| Crystal | Space group | System | Method | Formation energy from the elements [eV atom⁻¹] |
|---|---|---|---|---|
| Sc2Zr2Tl4C3 | P-3m1, trigonal | - | r²SCAN | -0.57 |
| Si3C3H4 | C2221, orthorhombic | - | r²SCAN | -0.19 |
| Sn4SbTe2 | R-3m | no spin | r²SCAN | -0.13 |
| CsAg2PaTe2S2 | C2/m, monoclinic | - | r²SCAN | -1.07 |